Calculated properties

With HSE06 on r²SCAN geometries, we obtain for an added Y atom in a-SiN:H (H content 20 at.%) (q = +2, midgap Fermi level, mean over the most stable site in each supercell) (remark: not checked against measurements; the glass is a bond-switching model; charge or spin leaves the guest in some cells) a solution energy relative to a free Y atom of -4.19 eV.
With optB86b-vdW on r²SCAN geometries, we obtain for a $\mathrm{Mo_{Zr}}$ center in ZrB$_2$ (P6/mmm) (remark: not checked against measurements; may not be converged with the cell's size) an E$_{sol}$(Mo), μ_Mo = E$_{bulk}$(Mo), μ_Zr = E$_{bulk}$(Zr) of 2.42 eV.
With r²SCAN on r²SCAN+rVV10 geometries, we obtain for one Ar atom in amorphous sp²-bonded BN (at one cell's lowest site, centred 2.85 Å from the nearest atom of the undisturbed glass, closest contact Ar to B 3.09 Å) (remark: not checked against measurements; the glass is a bond-switching model; bonds of the glass change; counted from a lower form of the glass) an E$_{sol}$ (vs. free gas, < 0 if bound) of 0.04 eV.
With rev-vdW-DF2 on r²SCAN+rVV10 geometries, we obtain for one CO molecule in amorphous SiO$_2$ network (most stable site in a single supercell, center 3.34 Å from the nearest unperturbed host atom, shortest guest–host distance d(C–O) = 3.23 Å) (remark: not checked against measurements; a learned potential made the glass) an E$_{sol}$ (vs. free gas, < 0 if bound) of -0.33 eV.
With PBEsol on rescaled r²SCAN geometries, we obtain for the bound H–vacancy pair, with the vacancy on the Ta site, in Ta$_2$C (P$\bar{3}$m1) (H coordination: 3 Ta, incl. E$_f$(V_Ta) vs. elemental Ta, H source: H$_2$ gas) (remark: not checked against measurements) an energy of solution ΔE$_{sol}$ (ZPE not included) of 4.48 eV and a zero-point-corrected dissolution energy (zero-point term from r²SCAN) of 4.55 eV.
With DD-PBE0 on r²SCAN geometries, we obtain for interstitial Cu in amorphous Ta$_3$N$_5$ (q = +2, midgap Fermi level, mean over the most stable site in each supercell) (remark: not checked against measurements; a learned potential made the glass) a solution energy relative to a free Cu atom of -3.37 eV.
Calculations on interstitial Mn in Mo2N (I41/amd) with RPBE on r²SCAN geometries (remark: not checked against measurements; the host's order may not be its lowest; the perfect host can distort, which makes this less sure; the ideal crystal is unstable in this method; a lower, rearranged form of the interstitial may be missing) yield an E$_{sol}$(Mn) vs. bulk Mn of 3.76 eV.
Calculations on Si on Ti's site in TiC (Fm-3m) (rich limits set by the pure elements or spontaneous vacancies, ignoring other compounds) with optB86b-vdW on r²SCAN geometries (remark: not checked against measurements) yield a defect formation energy of dissolved Si, Ti-rich chemical potentials, bulk Si reference of 3.24 eV and a defect formation energy of dissolved Si, C-rich chemical potentials, bulk Si reference of 2.38 eV.
Calculations on interstitial Al in amorphous Al$_3$O$_3$N (q = +1, midgap Fermi level, mean over the most stable site in each supercell) with r²SCAN (remark: not checked against measurements; a learned potential made the glass) yield an insertion energy relative to bulk Al of 0.41 eV and a solution energy relative to a free Al atom of -3.18 eV.
Calculations on interstitial S in IrAl (Pm-3m) (most stable site, S next to 2 Al and 3 Ir, S taken from H2S with release of H2) with PBEsol on rescaled r²SCAN geometries (remark: not checked against measurements; the real crystal is probably full of vacancies, unlike this ideal one; the small cell strains the interstitial, raising its energy) yield an energy of solution ΔE$_{sol}$ (ZPE not included) of 6.45 eV and a zero-point-corrected dissolution energy (zero-point term from r²SCAN) of 6.39 eV.
Calculations on a $\mathrm{Al_{i}}$ center in TaB$_2$ (P6/mmm) with PBEsol on r²SCAN geometries (remark: not checked against measurements; it pushes an atom of B off its site) yield an E$_{sol}$(Al) vs. bulk Al of 8.35 eV.
With r²SCAN, we obtain for an extra Zn atom in amorphous LaAlO3 (charge +1, Fermi level at mid-gap, mean over cells' lowest sites) (remark: not checked against measurements; a learned potential made the glass) an insertion energy relative to bulk Zn of 1.06 eV and a solution energy relative to a free Zn atom of -0.41 eV.